[GGA-PBEsol] tetragonal CuAl2 (copper dialuminide) (space group I4/mcm), point defect Co(Al) (remark: not checked against measurements; it's magnetic in only some functionals): relative formation energy of Co (most stable site = 0) under extreme Cu-rich conditions, at which a native defect forms at no energy cost = 0.99 eV, relative formation energy of Co (most stable site = 0) under extreme Al-rich conditions, at which a native defect forms at no energy cost = 2.33 eV, defect formation energy relative to the lowest-energy Co site, with chemical potentials halfway between their extremes = 1.66 eV
[r2SCAN+rVV10] initially unpassivated copper (111) surface with oxygen adsorbed to an areal density of 4.6 atoms/nm², 0.66 nm² cell (remark: from a provisional projection): mean ICOHP of the intact Cu–Cu back bonds before modification, for surface Cu bonded to 1 O of the added atoms = -0.86 eV, ⟨ICOHP⟩ of intact Cu–Cu backbonds, after modification, surface Cu with 1 added O = -0.74 eV
[r2SCAN molecular dynamics] pristine W(100), one impact of a neutral 8 eV He atom, incident along the normal, on a line that passes 1.21 Å from W at the top and 1.58 Å from W at the top, slab at 0 K, depths below the host's highest atom, negative above it (remark: one trajectory, not a mean): kinetic energy carried by the projectile 24.3 fs into the trajectory = 3.18 eV, kinetic energy carried by the projectile 28.8 fs into the trajectory = 5.55 eV, kinetic energy carried by the projectile 32.7 fs into the trajectory = 6.38 eV, kinetic energy carried by the projectile 36.3 fs into the trajectory = 6.77 eV, kinetic energy carried by the projectile 43.4 fs into the trajectory = 7.01 eV, kinetic energy carried by the projectile 47 fs into the trajectory = 7.02 eV
[LC-ωPBE-D3(BJ)/SMD//B3LYP-D4] aqueous GeF3-OGe(OH)3 + F⁻ reaction (Ge–O cleavage, GeO2 cluster model), 3 further explicit waters, etchant at 1 mol/L, associative path (remark: this method missed its lab check; no saddle was found, so a constrained structure stands in for it; in ωB97M-V/SMD it lies below a neighboring minimum, so is no barrier from that side): activation free energy from the separated reactants to the first transition state (Ge–F bond formation) at 25 °C = 17.4 kJ/mol
[r2SCAN meta-GGA] interstitial H in amorphous In-Ga-Zn oxide (In:Ga:Zn = 3:1:2), charge -1, with H bonded to Zn at 1.64 Å, Zn at 1.79 Å, and 2.77 Å from the nearest O (remark: a learned potential made the glass; this method's wavenumbers just missed their lab check): frequency of the highest harmonic H mode = 1488 1/cm, Bader atomic charge of H = -0.42 e
[LAK on r2SCAN geometries] a-InGaZnO (In:Ga:Zn = 4:1:1), O atom (bonded to 2 In and 2 Zn at 1.93 to 2.37 Å), defect-free, quenched sample 1 (remark: such values missed their lab check; a learned potential made the glass): ¹⁷O quadrupolar coupling constant C_Q = -1.44 MHz
[CCSD(T)//ωB97X-D3(BJ)] gas-phase dissociation Ta(NEt)H3 → TaH3 + NEt (remark: not checked against measurements): bond strength (BDE, 0 K) = 6.75 eV
[r2SCAN ΔSCF on r2SCAN+rVV10 geometries] bare Ru(0001), Cl atom (in Cl3Hf; bonded to Hf, and to Ru of the surface; one of 2 alike) of the adsorbed product of the step HfCl4 → HfCl3* + Cl*, coverage 0.99 per nm² (remark: not checked against measurements; the product may have lower forms): Cl 2p3/2 core-level shift (CLS) from Cl bound to Hf in gas-phase HfCl4 after conversion to the vacuum scale by adding the adsorbate-free surface's work function = -1.94 eV, Cl 2p3/2 binding-energy shift excluding final-state relaxation, relative to Cl bound to Hf in gaseous HfCl4 and aligned to the vacuum level by adding the adsorbate-free work function = 0.74 eV, final-state term of ΔBE(Cl 2p3/2) vs. Cl bonded to Hf in gas-phase HfCl4, after adding the work function Φ of the adsorbate-free surface = -2.68 eV
[ωB97M-V//r2SCAN+rVV10] β-Si3N4 (0001) surface with NH2 and NH densities of 6.0 and 6.0 nm⁻², respectively, reaction N-SiH3* + H → N-SiH2* + H2 (hydrogen abstraction by a radical; following N-H* + SiH3(NiPr2) → N-SiH3* + HNiPr2; the grafted Si is bonded to one NH of the surface), 1.50 nm² cell (remark: not checked against measurements; no saddle was found): energetic span of the reaction path, desorption included (largest rise from any state to a later one) = 0.05 eV
[optB88-vdW//rev-vdW-DF2] reaction Ta(N(CH3)2)4* → Ta(N(CH3)2)3* + N(CH3)2* on N-terminated ε-TaN(10-11) (remark: this method puts whole depositions too far uphill): ΔE_rxn (species adsorbed separately) = -1.57 eV
[r2SCAN+rVV10] otherwise clean Si(001)-2×1 with one C atom in the nearest like top site not bonded to the site, reaction Cl* + H* → HCl(g) (recombinative desorption) at the two atoms of one dimer (Si-Cl and Si-H), 2.36 nm² cell: change in zero-point energy on reaction to the separated products = -0.08 eV
[DFT-LDA] polar orthorhombic (Pca21) HfO2, (111) film at +2% biaxial strain, single domain, axis 1 the long one and 3 along the polarization as counted from fluorite (remark: not checked against measurements): e33 = -1.36 C/m², e31 = -1.86 C/m², e32 = -1.46 C/m², e15 = -0.30 C/m², e24 = 0.73 C/m²
[DD-RSH-CAM] β-Ga2O3 (space group C2/m), Be on Ga's site, on the 4i site with 4 O neighbours at a mean 1.85 Å: nearest-neighbour distance dNN of Be (neighbour: O), charge 0 = 1.61 angstrom, distance of the Be atom from the lattice site, charge 0 = 0.27 angstrom, nearest-neighbour distance dNN of Be (neighbour: O), charge -1 = 1.65 angstrom, distance of the Be atom from the lattice site, charge -1 = 0.08 angstrom
[HSE06 on r2SCAN geometries] amorphous InGaZnO4 of low density (4.75 g/cm³), In atom (with a share of the trapped electrons; neighbours O at 2.21, 2.31 and 2.37 Å; nearest metal In at 3.52 Å; 2.91 Å from the defect) at interstitial H (charge -1; as a hydroxyl; nearest metals Ga at 2.4 Å, Zn at 2.7 Å, In at 2.7 Å, In at 2.9 Å and Ga at 2.9 Å) (remark: such values missed their lab check, which had only other elements; a learned potential made the glass; it may ionize in a larger cell; metals trap two of the electrons, and in HSE06 such forms are almost never as stable as charge +1; the sign means little, as η is near 1): ¹¹⁵In quadrupolar coupling constant C_Q = -195 MHz, quadrupole asymmetry parameter η = 0.97
[GGA-PBEsol] cubic Al2Lu (space group Fd-3m), substitutional Lu on the Al sublattice paired with a single Al vacancy (remark: the same calculation in r2SCAN missed its lab check on diffusion in compounds): effective defect formation energy in the stoichiometric compound at 300 °C = 2.75 eV
[r2SCAN-D4/SMD//B3LYP-D4 with no outer waters] [Ce(H2O)8]³⁺ + C5H7O2⁻ ⇌ [Ce(C5H7O2)(H2O)7]²⁺ + H2O in water, ligand, in any protonation state: acetylacetonate (remark: the same calculation in ωB97M-V/SMD missed its lab check; the method's mean absolute error on like measurements is 8.8 log units; Ce's f orbital was held fixed, which can move it by several kJ/mol): log10 K_assoc at T = 25 °C = 14.9
[PBE0-D3(BJ)//ωB97X-D3(BJ)] gaseous IrOCl3, name: trichlorooxoiridium (remark: not checked against measurements): vertical IE = 9.93 eV, first adiabatic ionization energy = 9.84 eV, vertical first electron affinity = 2.88 eV
[rev-vdW-DF2] clean molybdenum (110) surface, ordered monolayer of the phosphonic acid C18H39O3P (R-PO(OH)2 → RPO3H* + ½ H2, R = octadecyl), 4.09 molecules per nm², 2 per cell (remark: this kind of calculation missed its lab check): film thickness from the topmost atom of the uncoated substrate to the topmost atom of the monolayer, ignoring hydrogen = 19.1 angstrom
[PW6B95-D3(BJ)//ωB97X-D3(BJ) (ωB97X-V for some structures)] gas-phase oxidative addition Ru(cymene) + HCl → RuH(cymene)Cl, cymene: p-cymene (remark: the same calculation in ωB97M-V missed its lab check on transition metals' reaction enthalpies): heat of reaction ΔH at 298 K = -240.4 kJ/mol
[HSE06 + transition-state theory with r2SCAN prefactors] O vacancy in amorphous In–Ga–Zn–O with a cation ratio In:Ga:Zn of 2:1:2, 161-atom sample no. 4 (remark: a learned potential made the glass; not checked against measurements; corrected for the glass's own relaxation): Arrhenius activation energy of the defect diffusivity (q = +2, 100–400 °C) = 1.45 eV, log10 of the Arrhenius prefactor of the diffusivity in cm²/s for charge +2 between 100 and 400 °C = -1.3
[HSE06 hybrid DFT] silicon dangling bond back-bonded to three silicon atoms near the interface of Al2O3 with Si(001), 0.9 Å into the Si from interface 1, the upper (001) face of Si against Al2O3, total charge 0, reaction: Si• + H2O → Si-OH + H (remark: one path at one site in one model; the bonds that change differ from those named; the released atom ends up bonded, not free; not checked against measurements): apparent activation energy relative to the separated neutral dangling bond and gas-phase H2O = 0.29 eV, energy change from the isolated neutral dangling bond and gaseous H2O to the final state = -1.51 eV
[PBE0-D3(BJ)//ωB97X-D3(BJ)] the gas-phase dissociative electron attachment e⁻ + GeClI2 → GeClI + I⁻ (remark: not checked against measurements): minimum energy thermochemically required for the reaction at 0 K = -1.87 eV
[DFT-LDA] wurtzite Ga0.75Sc0.25N with Al on 8.33% of the cation sites, stress-free, one quasi-random Ga32Sc12Al4N48 cell (remark: not checked against measurements): ε11^S (static, ⊥ c) = 10.51, ε∥(0) for E ∥ c at fixed strain = 12.79
[ωB97M-V/C-PCM//B3LYP-D4] the aqueous cleavage of the Si-O bond of Si(OH)-O at a corner of the cage Si4O6, whose other corners bear H (a cluster model of SiO2) by F⁻, 3 further explicit waters, etchant at 1 mol/L, associative path (remark: this method missed its lab check; the change with temperature is unreliable): log10 of the pseudo-first-order Eyring rate constant per bond in s⁻¹ at 80 °C and 1 mol/L etchant = 6.7
[r2SCAN+rVV10] 4-atom iridium nucleus on the clean TiN(100) surface, lowest form found, unreacted with the surface (remark: this method missed its lab check): binding energy per atom relative to isolated adatoms (positive = bound) = 1.08 eV, detachment energy of one atom to an isolated adatom = 1.88 eV, energy per atom relative to the bulk metal = 1.83 eV, Eb = (E_slab + n E_atom − E_cluster/slab)/n = 5.75 eV, E_2 + E_2 − EN (adsorbed clusters, N the total number of atoms) = 2.38 eV
[PBEsol on HSE06 geometries] h-boron nitride (space group P6_3/mmc), H(i)-V(N) complex, at the measured lattice, charge -1, spin 1/2, about Cs symmetry, nucleus: B with 2 N at 1.48 to 1.58 Å and 1 B at 1.86 Å, with the most spin, mean of 2 alike: isotropic component of the boron-11 hyperfine interaction = 14.3 MHz, A_dip(¹¹B) (A∥ = A_iso + 2A_dip) = 18.1 MHz, nuclear quadrupole coupling constant of ¹¹B = 1.96 MHz, net spin within the atom's Voronoi cell = 0.278 electrons
[HSE06 ΔSCF on r2SCAN geometries] 2H-tungsten diselenide, V(W)-V(W) complex, 2H polytype, at the measured lattice, charge 0, atom: W with 6 Se at 2.47 to 2.55 Å, 3.2 Å from the defect (remark: such values missed their lab check, which had only other elements): W 4f core-level binding energy shift from the defect-free crystal = 0.18 eV
[r2SCAN meta-GGA] amorphous In-Ga-Zn oxide (In:Ga:Zn = 5:1:6), Zn atom (bonded to 4 O; to 5 O without the defect; 3.64 Å from the defect) at interstitial H (charge -1; as H on metal; nearest metals Zn at 1.6 Å, Zn at 1.7 Å, In at 2.7 Å, In at 3.4 Å and Ga at 3.6 Å) (remark: such values missed their lab check; a learned potential made the glass; usually not the lowest form at this charge; includes a lasting rearrangement of the glass): ⁶⁷Zn quadrupole coupling C_Q (eQV_zz/h) = -24.8 MHz, quadrupole asymmetry parameter η = 0.89
[rev-vdW-DF2] CC(CF3)O adsorbed on Ir(211) (remark: this method missed its lab check): formation energy with CH4(g), H2O(g), HF(g) and H2(g) as reference species = 4.63 eV
[scalar-relativistic CCSD(T)] aluminum–strontium neutral-atom pair in isolation, lowest electronic state found, relative to the separate atoms (remark: not checked against measurements): pair potential V(r) at r = 0.25 Å = 5796.6 eV, pair potential V(r) at r = 0.3 Å = 3775.6 eV, pair potential V(r) at r = 0.35 Å = 2583.5 eV, pair potential V(r) at r = 0.4 Å = 1849.6 eV, pair potential V(r) at r = 0.45 Å = 1371.8 eV, pair potential V(r) at r = 0.5 Å = 1031.2 eV
[HISS] a regular As-As bond with added 2 H near the interface of Al2O3 on As-terminated In0.5Ga0.5As(001), 1.2 Å into the In0.5Ga0.5As from interface 1, the upper As-terminated (001) face of In0.5Ga0.5As against Al2O3 (remark: one site in one model; one charge is only metastable; includes a wider rearrangement of the stack; the same calculation in HSE06 missed its lab check): (+2/+1) charge transition level above the VBM of In0.5Ga0.5As = 0.98 eV
[ωB97M-V//ωB97X-D3(BJ)] the gas-phase dissociation SiCl2(CO)⁺ → SiCl2 + CO⁺ (remark: not checked against measurements): energy change on dissociation at 0 K = 5.44 eV